Calculated properties

aqueous [Ru(C6H5O7)(OH)(H2O)2]⁻, octahedral, doublet, ligand bound by 1 alcohol O and 2 carboxyl O, protonated at carboxyl O; ligand, in any protonation state: citrate by B3LYP-D4/C-PCM with no outer waters → highest harmonic vibrational frequency 3808 1/cm
gaseous nitrous oxide (N2O), O atom (bonded to N), isolated gas-phase molecule by RPBE ΔSCF on r2SCAN+rVV10 geometries → vacuum-referenced O 1s core-level binding energy calibrated against one experimental peak 541.64 eV, O 1s binding energy shift relative to O bonded to 2 H in gas-phase H2O 1.74 eV
zincblende BN by r2SCAN + Boltzmann transport (3- and 4-phonon and isotope scattering) (remark: only informally compared with measurements) → phonon thermal conductivity at 200 K 1620 W m-1 K-1, phonon thermal conductivity at 300 K 814 W m-1 K-1, phonon thermal conductivity at 400 K 602 W m-1 K-1, phonon thermal conductivity at 600 K 421 W m-1 K-1; vs expt.: thermal conductivity 7.4 W/(cm K) (zinc blende, 300 K, highest experimentally achieved)
(0001) surface of β-Si3N4 with NH2 and NH coverages of 6.0 and 6.0 nm⁻², surface N atom (bonded to 2 H and Si, and to Al of the adsorbate; donating an H bond to N; level with the adsorbate-free surface's top heavy atom; one of 2 alike) beside the adsorbed product of the step N-AlMe2* + NH3 → N-AlMe(NH2)* + CH4 (earlier: AlMe3 monomer binds at N-H and loses Me as CH4), at a coverage of 0.67/nm² by HSE06 ΔSCF on r2SCAN+rVV10 geometries (remark: its lab check passed, but had no case like this; the product may have lower forms) → N 1s core-level binding energy (CLBE, from the surface's pre-adsorption vacuum level, aligned to one measured peak) 402.85 eV, N 1s binding energy shift relative to the substrate peak 2.41 eV